Calculated properties

The Zn_Ga defect in luzonite-type Ga0.75Al0.25As (an ordered alloy) was studied in HSE06 + a hydrogenic model with r²SCAN's band mass (remark: not checked against measurements), where its trap level Et − Ev (0/-1) equals 0.04 eV and its trap depth Ec − Et (0/-1) equals 1.63 eV.

Within ωB97M-V/SMD//B3LYP-D4, the Si-Si cleavage reaction between F⁻(aq) and the SiH(SiH3)2-SiH3 cluster model of silicon (no further explicit waters, etchant at 1 mol/L, associative path) (remark: this method missed its lab check; rough, as its top isn't a saddle; with so few waters the barrier may be far off) is found to have a gas-phase electronic energy term in the Gibbs free energy barrier ΔG‡ at 25 °C of 101.7 kJ mol⁻¹, a continuum solvation contribution to the Gibbs energy of activation at 25 °C of -32.7 kJ mol⁻¹, a ΔZPE term of the free-energy barrier ΔG‡ at 25 °C of -4.5 kJ mol⁻¹, a thermal enthalpy contribution to ΔG‡ at 25 °C of -0.1 kJ mol⁻¹ and an entropic contribution (−TΔS‡) to the Gibbs free energy of activation at 25 °C of -1.3 kJ mol⁻¹.

Within HSE06, the Sn_La defect in hexagonal La2O3 (net spin 0 μB at charge +1 and 1 μB at charge 0, in a metastable form at charge 0) (remark: one charge is never the lowest (negative U); from an extrapolated curve; such values missed their lab check) is found to have an E_rel (q = 0, from the q = +1 geometry) of 2.06 eV.

Within RPBE on rescaled r²SCAN geometries, interstitial F in CoSi2 (Fm-3m) (under 1 bar each of HF and H2, if no compound forms) (remark: not checked against measurements) is found to have a log10 of the equilibrium concentration of dissolved F in atoms per host atom at 100 °C of -35.4, a log10 of the equilibrium concentration of dissolved F in atoms per host atom at 400 °C of -21.0 and a log10 of the equilibrium concentration of dissolved F in atoms per host atom at 800 °C of -14.3.

The reaction Pb* + CO(g) → Pb(CO)* at a top Pb atom (originally bonded to 7 F) on β-PbF2(111) (1.35 nm² cell) was studied in rev-vdW-DF2//r²SCAN+rVV10 (remark: not checked against measurements; a state may be metastable), where its ligand uptake energy (negative = exothermic) equals 1.60 eV.

The Pt_i defect in RhSi (Pnma, orthorhombic) was studied in RPBE on r²SCAN geometries (remark: not checked against measurements; it pushes an atom of Rh off its site), where its heat of solution of Pt from bulk platinum equals 2.47 eV.

Within LAK on r²SCAN geometries, an In atom (bonded to 5 O; to 6 O without the defect; 2.50 Å from the defect) at an O vacancy (charge 0; the missing O was bonded to 3 In; nearest metals In at 1.9 Å, In at 1.9 Å, In at 2.5 Å, In at 3.0 Å and Ga at 3.4 Å) in amorphous In-Ga-Zn-O (In:Ga:Zn = 3:2:1) (remark: such values missed their lab check, which had only other elements; a learned potential made the glass) is found to have a ¹¹⁵In NMR quadrupolar coupling parameter C_Q of 188 MHz.

Within harmonic transition-state theory on optB88-vdW//rev-vdW-DF2, the reaction Ti(CH3)Cl3* → Ti(CH3)Cl2* + Cl* on Al-terminated γ-TiAl(110) precovered with 8.8 Cl per nm² (1.37 nm² cell) (remark: the same calculation in rev-vdW-DF2 missed its lab check on clean surfaces' barriers; the surface itself rearranges; counts from the reactant's rearranged layer; the top may be too high, as its layer is in a higher form than the reactant's; the search may have missed a lower arrangement of the layer; may include a further rebuilding of the surface; the layer is metastable; only an estimate, as no saddle converged; may be too fast, as any rise to the separated fragments isn't counted) is found to have a log10 of the unblocked reaction probability per gas-surface encounter at 300 °C (no blocking by the layer) of -28.2.

the gas-phase protolysis Rh(EtCp)(CO)2 + CH3OH → Rh(CH3O)(CO)2 + EtCpH (EtCpH: 1-ethylcyclopentadiene) was studied in transition-state theory with Eckart tunneling on ωB97M-V//ωB97X-D3(BJ) (remark: this method missed its lab check on rates), where its log₁₀ of the rate coefficient in cm³ molecule⁻¹ s⁻¹ at 100 °C in the high-pressure limit equals -33.3, its log₁₀ of the rate coefficient in cm³ molecule⁻¹ s⁻¹ at 200 °C in the high-pressure limit equals -27.9, its log₁₀ of the rate coefficient in cm³ molecule⁻¹ s⁻¹ at 300 °C in the high-pressure limit equals -24.7 and its log₁₀ of the rate coefficient in cm³ molecule⁻¹ s⁻¹ at 400 °C in the high-pressure limit equals -23.0.

an isolated slab with 8 metal-atom layers built from bulk P21/c Hf0.5Zr0.5O2 in the (110) orientation (Hf and Zr in alternate planes, with 1 NH3 taken up on each face per 38 Å² cell) was studied in one-shot HSE06 on r²SCAN+rVV10 orbitals and geometries (remark: not checked against measurements), where its surface formation energy (mean of both faces, relative to the crystal and free NH3 at 0 K) equals 0.9 J m-2, its energy measured from the monoclinic (P21/c) bulk and a reservoir of free NH3 at 0 K equals 269.2 meV per cation, its energy of the parent bulk crystal relative to the bulk monoclinic (P21/c) phase equals 0.1 meV per cation and its E_ads per NH3 on the clean slab (negative if exothermic) equals -1.288 eV.

The interstitial-interstitial B–H complex in Ru (P63/mmc, hexagonal) (96-site supercell, 4.26 Å apart, sharing no host neighbours, B beside 6 Ru, H beside 6 Ru) was studied in RPBE on rescaled r²SCAN geometries (remark: not checked against measurements), where its binding energy (positive for attraction) equals 0.021 eV.

Within r²SCAN+rVV10, the band of the Si-O stretch of O bonded to Ru and Si (mixed with the Si-O stretch of OH bonded to Si; one mode per cell) at the reacting site before the step O-H* + O-Ru(EtCp)* → (O)2Ru* + EtCpH (earlier: Ru(EtCp)(dmpd) binds at O-H and loses dmpd as Hdmpd; dmpd = 2,4-dimethylpentadienyl) on a-SiO2 surface at a coverage of 4.1 OH/nm² (1.5 nm² cell) (remark: not checked against measurements; one small patch, and a learned potential made the glass) is found to have an IR intensity per cell with the field normal to the surface of 5.7 km/mol.

An In atom (bonded to 5 O; 3.75 Å from the defect) at an O vacancy with one H 3.0 Å away (charge +1; as H on metal; the missing O was bonded to 2 In and 2 Ga; the metals nearest to the vacant site are In at 2.2 Å, Ga at 2.4 Å, Ga at 2.4 Å, In at 2.8 Å and Ga at 3.4 Å) in amorphous indium gallium oxide with an atomic In:Ga ratio of 1:1 was studied in HSE06 on r²SCAN geometries (remark: such values missed their lab check, which had only other elements; a learned potential made the glass; the sign means little, as η is near 1), where its ¹¹⁵In NMR quadrupolar coupling parameter C_Q equals -287 MHz.

Within rev-vdW-DF2, the molybdenum (111) surface with adsorbed MoO3 (1.2 nm² cell) (remark: not checked against measurements) is found to have an adsorption energy per adsorbate averaged over the adlayer, 0.8 per square nanometre, negative if bound of -7.74 eV, an adsorption energy per adsorbate averaged over the adlayer, 1.7 per square nanometre, negative if bound of -7.69 eV, an adsorption energy per adsorbate averaged over the adlayer, 2.5 per square nanometre, negative if bound of -7.57 eV, an adsorption energy per adsorbate averaged over the adlayer, 3.3 per square nanometre, negative if bound of -7.26 eV and an adsorption energy per adsorbate averaged over the adlayer, 4.2 per square nanometre, negative if bound of -6.81 eV.

Within r2SCAN, Hf0.5Zr0.5O2 (polar orthorhombic, Pca2_1) with Sr on 3.12% of cation sites and O-site vacancies of which 1.56% of O sites are compensating and 3.12% uncompensated (stress-free, one quasi-random Zr16Hf15SrO61 cell, single domain, axis 1 the long one and 3 along the polarization as counted from fluorite) (remark: not checked against measurements) is found to have an elastic modulus C44 of 83 GPa, an elastic modulus C55 of 76 GPa and an elastic modulus C66 of 114 GPa.

Y migration by the vacancy mechanism in W (Pm-3n) (on W's site, paired with a vacancy of W) was studied in RPBE on r²SCAN geometries (remark: the same calculation in r2SCAN missed its lab check on differences between solutes), where its Q with thermal equilibrium vacancies equals 5.57 eV and its activation energy for diffusion with a frozen-in vacancy concentration equals 2.10 eV.

The La_Hf-Zr_Hf complex in monoclinic HfO2 (P21/c, monoclinic) (net spin 3 μB at charge +2 and 2 μB at charge +1) was studied in HISS (remark: such values missed their lab check), where its vertical photoluminescence energy for electron capture at charge +2 equals 4.34 eV.

Within HSE06 on r²SCAN geometries, W dissolved interstitially in a-Si:H with 10% H (charge 0, mean over cells' lowest sites) (remark: not checked against measurements; a learned potential made the glass) is found to have a solution energy relative to an isolated W atom of -7.36 eV.

Sn_5/1T-PtSe2 (monolayer) (lowest form found, unreacted with the surface) was studied in r²SCAN+rVV10 (remark: this method missed its lab check; the program warned about an electronic state), where its E_(N−1) + E1 − EN (adsorbed clusters and isolated adatom) equals 1.44 eV.

Within r²SCAN+rVV10 on r²SCAN geometries, one impact of a neutral 15 eV Ar atom on pristine MgO(100) (incident along the normal, on a line that passes 1.09 Å from O at the top and 1.11 Å from Mg at the top, slab at 0 K, at the moment of the greatest force on the projectile) (remark: not checked against measurements; one trajectory, not a mean) is found to have an E_pot − E_pot(slab at rest, projectile at ∞) of 7.60 eV.

Within r²SCAN on HSE06 geometries, Cl on C's site next to interstitial F in 4H-SiC (P63mc) (4H polytype, charge -1, spin 1/2, on the hexagonal site of C, about C1 symmetry, nucleus: Si with 3 C at 1.83 to 1.84 Å, 1 Cl at 2.53 Å and 2 Si at 2.64 Å, with the most spin) (remark: the isotropic part lacks core polarization) is found to have a ²⁹Si Fermi contact term of -111 MHz and a ²⁹Si anisotropic HFCC A_aniso (A∥ = A_iso + 2A_aniso) of -45.3 MHz.

Within RPBE//r²SCAN+rVV10, the reaction Hf-N-H* + TiCl4 → Hf-N-TiCl3* + HCl (next cycle's ligand exchange; following N-H* + HfCl4 → N-HfCl3* + HCl and then N-HfCl3* + NH3 → N-HfCl2(NH2)* + HCl and then N-HfCl2(NH2)* + NH3 → N-HfCl(NH2)2* + HCl and then N-HfCl(NH2)2* + NH3 → N-Hf(NH2)3* + HCl; the grafted Hf is bonded to one N and two NH2 of the surface) on β-Si3N4(0001) surface with 6.0 NH2/nm² and 6.0 NH/nm² (1.50 nm² cell) (remark: r2SCAN+rVV10 missed its lab check on barriers; a higher saddle may lie on the way; a lower path may exist; the saddle covers only a later part of the step; the saddle may be that of another motion) is found to have an activation barrier from the start of the path of 0.75 eV, a ΔE‡ measured from the infinitely separated reactants of -0.03 eV and an energetic span of the reaction path, desorption included (largest rise from any state to a later one) of 0.80 eV.

The N_O-Sn_In complex in c-In2O3 (charge +1, spin 1/2, on the In site with 6 O at a mean 2.18 Å, about C1 symmetry, nucleus: O with 4 In at 2.16 to 2.23 Å, 2.81 Å from the atom with the most spin) was studied in PBEsol on HSE06 geometries, where its isotropic ¹⁷O hyperfine constant A_iso equals -8.18 MHz, its ¹⁷O anisotropic HFCC A_aniso (A∥ = A_iso + 2A_aniso) equals -12.3 MHz, its CQ(¹⁷O) equals 0.64 MHz and its spin density integrated over the atom's Voronoi cell equals 0.075 electrons.

Within rev-vdW-DF2, Co(CH2CHCH2)(CO)3* → Co(CH2CHCH2)(CO)2* + CO* on CH2CHCH2-precovered (2.6 nm⁻²) Co/Si-terminated CoSi(100) (1.56 nm² cell) (remark: this method missed its lab check on clean surfaces' barriers; the barrier may be too high, as the path starts above the reactants' lowest state; any barrier to entering the layer is left out) is found to have a transition-state energy relative to the gas-phase reactant of -0.65 eV.

2H-WSe2 (P63/mmc) with Br on 6.25% of the Se sites (2.0×10²¹ cm⁻³) (bulk layered crystal, periodic array of neutral dopants, at the undoped r2SCAN+rVV10 lattice, no spin-orbit coupling) was studied in TASK on r²SCAN+rVV10 geometries (remark: not checked against measurements), where its shift of the lowest split CBM level upon doping equals -0.431 eV, its unfolded spectral weight of the lowest component of the split conduction band minimum equals 23 %, its doping-induced shift of the second-lowest level of the split conduction band edge equals -0.150 eV, its spectral weight (split conduction band edge, 2nd-lowest level) equals 42 %, its doping-induced shift of the third-lowest CBM sublevel equals -0.073 eV and its SW of the third-lowest conduction-band-edge sublevel equals 17 %.

Within r²SCAN+rVV10, the reaction Si-C + H2S → Si-SH + H-C of one molecule with one Si-C bond in OSG (SiCOH) with a Si-CH2-Si to Si-O-Si ratio of 1:3 (Si32C16O48H32 cell) (at one 1.85 Å bond picked as typical, with the attacked Si bonded to 2 O and 2 C, and the leaving C to 2 H and 2 Si at angles of 110°, 110° and 111° to the bond) (remark: the glass is a bond-switching model) is found to have a zero-point correction ΔE_ZPE for the intact molecule adjacent to the bond before reaction (vs. isolated molecule and pristine glass) of 0.06 eV, a zero-point energy (ZPE) contribution to the transition state energy, referenced to the isolated molecule and the empty glass of 0.03 eV and a ZPE(products) − ZPE(free reactant molecule) − ZPE(empty glass) of 0.15 eV.

Within r2SCAN, interstitial S in TaC (Fm-3m) (most stable site, S takes a site of C and pushes that atom out, S next to 1 C and 6 Ta, host C displaced off the lattice sites) (remark: rough, from a coarse k-mesh) is found to have a V_rel of 20.7 Å3.

Y-doped polar orthorhombic HfO2 (Pca2₁) with Y on 6.25% of cation sites and charge-compensating vacancies on 1.56% of O sites (clamped to the polar phase's (001) plane at +3% biaxial strain, in its own lowest orientation, one quasi-random Hf30Y2O63 cell) was studied in PBEsol (remark: not checked against measurements), where its smallest pseudocubic lattice constant equals 4.945 Å, its second-longest pseudocubic lattice parameter equals 5.184 Å and its longest pseudocubic lattice constant equals 5.398 Å.

Within PBE0-D3(BJ)/SMD//B3LYP-D4, Si–Si bond breaking by HF attack on Si(OH)3-SiH2F in water (cluster model for Si) (3 further explicit waters, etchant at 1 mol/L, associative path) (remark: this method missed its lab check) is found to have a ΔG(separated reactants → reactant complex) at 25 °C of 15.4 kJ mol⁻¹, a Gibbs free energy of the first transition state (Si-F bond formation and 2 H transfers) relative to the separated reactants at 25 °C of 41.6 kJ mol⁻¹, a relative Gibbs energy of intermediate 1 (adduct, 25 °C, separated reactants = 0) of 28.9 kJ mol⁻¹, a relative Gibbs energy of TS2 (Si-Si cleavage, 25 °C, separated reactants = 0) of 79.8 kJ mol⁻¹, a ΔG(separated reactants → Int2) at 25 °C, with the bond cleaved and a new substituent on the central atom of 52.4 kJ mol⁻¹ and a Gibbs free energy of TS3 (3 H transfers) relative to the separated reactants at 25 °C of 50.2 kJ mol⁻¹.

A Ga atom (bonded to 4 O; 2.58 Å from the defect) at an O vacancy (charge +2; the missing O was bonded to 3 Ga; nearest metals Ga at 2.1 Å, Ga at 2.6 Å, Ga at 2.7 Å, Ga at 2.9 Å and Ga at 3.8 Å) in amorphous Ga-Zn oxide (Ga:Zn = 5:1) was studied in r2SCAN (remark: not checked against measurements; a learned potential made the glass; includes a lasting rearrangement of the glass; without the cell's charged background, about 0.2 eV higher per unit of positive charge; with the core hole its sign may differ), where its Ga 1s BE shift (initial state only) vs. mean Ga BE of the defect-free film equals 0.87 eV and its initial-state Ga 1s core-level binding energy shift relative to the same atom in the defect-free structure equals 0.51 eV.

Within G0W0@ωB97X-D3(BJ)//ωB97X-D3(BJ), gaseous Ta(NEt2)3 (name: tris(diethylamido)tantalum) (remark: not checked against measurements) is found to have a binding energy of occupied level 1, counted from the highest, with levels of like energy grouped of 4.8 eV, a binding energy of occupied level 2, counted from the highest, with levels of like energy grouped of 7.9 eV, a binding energy of occupied level 3, counted from the highest, with levels of like energy grouped of 8.5 eV, a binding energy of occupied level 4, counted from the highest, with levels of like energy grouped of 10.9 eV, a binding energy of occupied level 5, counted from the highest, with levels of like energy grouped of 11.0 eV and a binding energy of occupied level 6, counted from the highest, with levels of like energy grouped of 11.1 eV.

The reaction SiH2Br2(g) → SiH2Br* + Br* (dissociative adsorption) at neighbouring atoms of two dimers in one row (bare Si and bare Si) on 2×1-reconstructed Si(001), otherwise H-terminated (2.36 nm² cell) was studied in r²SCAN+rVV10, where its formed Si-Si bond length in the final state (FS) equals 2.35 Å and its interatomic distance of the newly created Br-Si bond in the reaction product equals 2.25 Å.